Calculated properties

Crystal	Symmetry	Method	Theoretical density [g/cm^3]	Average nearest-neighbor distance [Å]	Lattice constant a [Å]	c lattice constant [Å]	Average distance from the Si site to its 4 nearest neighbors [Å]
WSiC2	P3m1	r2SCAN	8.421	1.933	3.101	5.586	1.895